DFT results

Compound & Case & Functional & Remark & ΔBE(O 1s) vs. the defect-free a-HfO2 average at 3–5.5 Å from the metal [eV] & O 1s binding-energy shift excluding final-state screening, referenced to the average 3 to 5.5 Å from the metal in amorphous HfO2 without the defect [eV] & Core-hole screening contribution to the O 1s binding energy shift, referenced to the average over sites 3–5.5 Å from the metal in defect-free a-HfO2 [eV] \\
\hline
TiN(001)/a-HfO2/TiN(001) stack with 5.2 extra O atoms per nm² & O atom (bonded to 1 Si at 1.66 Å and 2 Hf at 2.09 to 2.17 Å; bonded to the added Si; 3.9 Å into the amorphous HfO2 from the electrode's outer plane) at Si on Hf's site (3.1 Å into the amorphous HfO2 from the electrode's outer plane) in a stack & PBEsol ΔSCF on r2SCAN geometries & atoms' shifts narrowly missed their lab check; one small model of the interface; the stack has a lower, rebuilt form; the shift's zero is unsure by a few tenths of an eV & 0.32 & -0.10 & 0.42 \\